Computed values

Pt on Mo's site in free-standing monolayer 2H-MoS2; HSE06 (remark: such sites, shapes and spins missed their lab check); Pt–S bond length to the nearest neighbor (q = -2) 2.31 Å; QB(Pt) at q = -2 0.26 e